{"compound": "AlAs₃BiIn₃", "space_group": "No. 160", "method": "DFT-r2SCAN", "remark": "without LO-TO splitting", "highest Γ-point phonon frequency [cm-1]": 286}
{"compound": "InPd₄Sr", "space_group": "No. 216", "method": "DFT-PBEsol", "average volume per atom [Å³/atom]": 18.3}
{"compound": "Sc₂Se", "space_group": "No. 139", "method": "DFT-r2SCAN", "D(E) averaged from about 0.2 eV below to about 0.2 eV above EF [states/eV per atom]": 0.754}
{"compound": "CuGaGe", "space_group": "No. 129", "method": "DFT-r2SCAN", "E_f [eV per atom]": 0.04}
{"compound": "WCu5", "space_group": "C2/m", "method": "DFT-PBEsol", "D(E) averaged from about 0.2 eV below to about 0.2 eV above EF [states/eV per atom]": 0.700}
{"compound": "GaMgSiY₃", "space_group": "No. 139", "method": "DFT-PBEsol", "incompressibility [GPa]": 61}
{"compound": "ScZnZr₄", "space_group": "No. 65", "system": "on the lattice of ScZr4Mg", "method": "DFT-r2SCAN", "D(E) averaged from about 0.2 eV below to about 0.2 eV above EF [states/eV per atom]": 1.109}
{"compound": "C₇Si₄Ti₃", "space_group": "No. 160", "method": "vdW-DF3-opt2", "E_f [eV per atom]": -0.18}
{"compound": "NbS₈Ta₂Ti", "space_group": "No. 25", "method": "r2SCAN+D3(BJ)", "E_f [eV per atom]": -1.32}
{"compound": "BrI₂Mg₃P", "space_group": "No. 6", "method": "r2SCAN+SOC", "remark": "doubtful", "harmonic mean of the directional hole effective masses [mₑ]": 0.681}
{"compound": "Al₃Rh₄W", "space_group": "No. 123", "method": "DFT-HSE06", "D(E) averaged from about 0.2 eV below to about 0.2 eV above EF [states/eV per atom]": 0.174}
{"compound": "ordered AlP₀.₆Sb₀.₄", "space_group": "No. 160", "system": "-4.5% biaxial strain in the (10-10) plane", "method": "r2SCAN+D3(BJ)", "average volume per atom [Å³/atom]": 22.2}